Computed values

formula & space group & case & functional & result \\
\hline
Ba2Ir2CuRhB4 & C222 & - & r2SCAN meta-GGA & density of states within about 0.2 eV of the Fermi energy 0.436 states/eV per atom \\
AlMo$_5$ & Cmmm, no. 65 & - & DFT-LDA & density of states within about 0.2 eV of the Fermi energy 0.659 states/eV per atom \\
Lu3AsS2 & P-3m1 & - & BEEF-vdW & density of states within about 0.2 eV of the Fermi energy 0.360 states/eV per atom \\
CdCuO$_2$ & I$\bar{4}$2d, no. 122 & - & OFR2 & density of states within about 0.2 eV of the Fermi energy 0.417 states/eV per atom; spin polarization ratio near the Fermi energy -70.77 %; largest local spin magnetic moment μ$_{spin}$ 0.590 Bohr magnetons \\
Ce$_3$GaN & Pm$\bar{3}$m, no. 221 & - & HISS & density of states within about 0.2 eV of the Fermi energy 0.322 states/eV per atom; spin polarization ratio near the Fermi energy -2.70 %; largest local spin magnetic moment μ$_{spin}$ 0.971 Bohr magnetons \\
Pd$_2$InCu$_3$ & P4/mmm, no. 123 & on the lattice of Pd2AgCu3 & r2SCAN meta-GGA & density of states within about 0.2 eV of the Fermi energy 0.308 states/eV per atom; unscreened plasma energy averaged over polarisation directions 6.577 eV; in-plane Drude plasma frequency 6.473 eV; c-axis Drude plasma frequency 6.781 eV; ρ × λ (directional average) 9.984 10⁻¹⁶ Ω m²; ρλ figure of merit for basal-plane transport 9.929 10⁻¹⁶ Ω m² \\
infinite-layer CaCuO$_2$ & - & - & MS-PBEl & density of states within about 0.2 eV of the Fermi energy 0.173 states/eV per atom; average v$_F$ 6.878 10⁵ m/s \\
Ir$_2$AuZn$_4$ & Cmmm, no. 65 & - & WC & density of states within about 0.2 eV of the Fermi energy 0.272 states/eV per atom \\
Y$_2$VCu$_3$ & R$\bar{3}$m, no. 166 & on the lattice of Y2VIr3 & HSE06 hybrid DFT & density of states within about 0.2 eV of the Fermi energy 0.438 states/eV per atom; spin polarization ratio near the Fermi energy -31.75 %; largest local spin magnetic moment μ$_{spin}$ 2.737 Bohr magnetons \\
V$_2$CGe MAX phase & - & - & DFT-LDA & density of states within about 0.2 eV of the Fermi energy 0.656 states/eV per atom \\
SrCuZn$_2$Sn & Imm2, no. 44 & - & HSE06 hybrid DFT & density of states within about 0.2 eV of the Fermi energy 0.395 states/eV per atom \\
Zr$_3$S$_5$Te & P3m1, no. 156 & -1.5% uniaxial strain along [11-20] & LDA+SOC & density of states within about 0.2 eV of the Fermi energy 0.205 states/eV per atom \\
TaSiP & P4/nmm, no. 129 & - & rev-vdW-DF2 & density of states within about 0.2 eV of the Fermi energy 0.234 states/eV per atom; shear modulus (VRH average) 114.8 GPa; VRH-averaged elastic modulus E 283.2 GPa; elastic constant C$_{11}$ 317.6 GPa; elastic constant C$_{12}$ 102.5 GPa; elastic constant C$_{13}$ 87.29 GPa \\
Zr$_2$Pt$_3$In$_2$ & R$\bar{3}$m, no. 166 & - & DFT (PBEsol) & density of states within about 0.2 eV of the Fermi energy 0.589 states/eV per atom; elastic constant C$_{11}$ 172.0 GPa; elastic constant C$_{12}$ 154.4 GPa; elastic constant C$_{13}$ 95.59 GPa; elastic constant C$_{33}$ 157.9 GPa; elastic constant C$_{44}$ 16.31 GPa \\
AuZn4 & Immm & on the lattice of AuAg4 & HSE06 hybrid DFT & density of states within about 0.2 eV of the Fermi energy 0.301 states/eV per atom \\
GeSi$_7$C$_2$ & R3m, no. 160 & at 4 GPa & HSE12s & density of states within about 0.2 eV of the Fermi energy 0.057 states/eV per atom \\